First-principles data

We ran r2SCAN+D3(BJ)-ATM on ZnGa4P4S (R3m, No. 160) and found that its ε∞ (isotropic average) is 8.530 and its static refractive index n(0) averaged over directions is 2.921.

We ran r2SCAN+D3(BJ) on ScIn3S6 (R3, No. 146) and found that its ε∞ (isotropic average) is 7.738, its static refractive index n(0) averaged over directions is 2.782 and its birefringence n∥ − n⊥ relative to the optic axis is -0.021.

We ran r2SCAN meta-GGA on Na2PbSnCl6 (R3, No. 146) and found that its ε∞ (isotropic average) is 3.362, its static refractive index n(0) averaged over directions is 1.833 and its birefringence n∥ − n⊥ relative to the optic axis is -0.005.

We ran r2SCAN+D4 on SrZnCdF6 (P312, No. 149) (+2% isotropic strain within the (0001) plane) and found that its ε∞ (isotropic average) is 2.210, its static refractive index n(0) averaged over directions is 1.487 and its birefringence n∥ − n⊥ relative to the optic axis is -0.048.

When BaCaIn2Al2Te8 (P422) (-3% biaxial strain in the (001) plane) is calculated with r2SCAN meta-GGA (remark: doubtful), the ε∞ (isotropic average) is 7.733 and the static refractive index n(0) averaged over directions is 2.781.

When CaAg2Se2 (P-3m1, No. 164) is calculated with r2SCAN meta-GGA (remark: doubtful), the ε∞ (isotropic average) is 7.257 and the static refractive index n(0) averaged over directions is 2.694.

When HfSn3O8 (I-42m, No. 121) is calculated with DFT (PBEsol), the ε∞ (isotropic average) is 5.316, the static refractive index n(0) averaged over directions is 2.306 and the birefringence n∥ − n⊥ relative to the optic axis is -0.074.

When MgZnSe2 (Pna21) is calculated with AK13, the ε∞ (isotropic average) is 4.471 and the static refractive index n(0) averaged over directions is 2.115.

When Cs2TlInTe2 (Pm) is calculated with r2SCAN meta-GGA, the ε∞ (isotropic average) is 6.274 and the static refractive index n(0) averaged over directions is 2.505.

When RbMgSb (P4/nmm, No. 129) is calculated with DFT (PBEsol) (remark: doubtful), the ε∞ (isotropic average) is 7.840, the mean phonon thermal conductivity κph at a temperature of 300 K is 2.821 W/(m K), the lattice thermal conductivity κ⊥ (normal to c) at room temperature is 3.551 W/(m K), the c-axis phonon thermal conductivity κph at room temperature is 1.361 W/(m K), the average lattice thermal conductivity of the isotopically pure crystal at room temperature is 2.892 W/(m K) and the static refractive index n(0) averaged over directions is 2.800.

We ran GAM on Sr3PbS4 (Pmmm) and found that its ε∞ (isotropic average) is 5.537 and its static refractive index n(0) averaged over directions is 2.353.

We ran r2SCAN+D3(BJ) on Rb2PdSe2 (Immm, No. 71) and found that its ε∞ (isotropic average) is 5.666 and its static refractive index n(0) averaged over directions is 2.380.

We ran BLYP on Mg3Nb2O8 (R-3m, No. 166) and found that its ε∞ (isotropic average) is 3.452, its static refractive index n(0) averaged over directions is 1.858 and its birefringence n∥ − n⊥ relative to the optic axis is 0.039.

We ran DFT (PBEsol) on ZnSiPSb (Cc, No. 9) (-0.75% isotropic strain within the (001) plane) (remark: doubtful) and found that its ε∞ (isotropic average) is 14.34 and its static refractive index n(0) averaged over directions is 3.787.

We ran r2SCAN meta-GGA on KTl2InBr4 (P2/m, No. 10) (-2.4% equibiaxial strain in (100), other strain components zero) and found that its ε∞ (isotropic average) is 4.435 and its static refractive index n(0) averaged over directions is 2.106.

When BiYF6 (Fm-3m, No. 225) is calculated with r2SCAN+D3(BJ)-ATM, the ε∞ (isotropic average) is 2.133, the static refractive index n(0) averaged over directions is 1.460 and the birefringence n∥ − n⊥ relative to the optic axis is 0.000.

When Cu3In2ScO6 (C2/m, No. 12) is calculated with DFT (PBEsol) (remark: doubtful), the ε∞ (isotropic average) is 5.720 and the static refractive index n(0) averaged over directions is 2.392.

We ran DFT (PBEsol) on Cd2AlNO2 (Cmc2_1, No. 36) (remark: doubtful) and found that its ε∞ (isotropic average) is 5.604 and its static refractive index n(0) averaged over directions is 2.367.

We ran DFT-LDA on MgBe2HgTe4 (P-42m, No. 111) (remark: doubtful) and found that its ε∞ (isotropic average) is 9.073 and its static refractive index n(0) averaged over directions is 3.012.

We ran DFT (PBEsol) on Mg2Zn4Se4STe (P1, No. 1) and found that its ε∞ (isotropic average) is 6.450 and its static refractive index n(0) averaged over directions is 2.540.

We ran DFT (PBEsol) on CaSnPb3S5 (Imm2, No. 44) (remark: doubtful) and found that its ε∞ (isotropic average) is 15.21 and its static refractive index n(0) averaged over directions is 3.900.

We ran DFT (PBEsol) on Ga3Al2BP6 (P3m1, No. 156) (remark: doubtful) and found that its ε∞ (isotropic average) is 10.02 and its static refractive index n(0) averaged over directions is 3.165.

We ran DFT-LDA on CdSiF6 (R-3, No. 148) and found that its ε∞ (isotropic average) is 2.230, its static refractive index n(0) averaged over directions is 1.493 and its birefringence n∥ − n⊥ relative to the optic axis is 0.011.

We ran DFT (PBEsol) on NaTlSSe (I2_12_12_1, No. 24) (remark: doubtful) and found that its ε∞ (isotropic average) is 6.286 and its static refractive index n(0) averaged over directions is 2.507.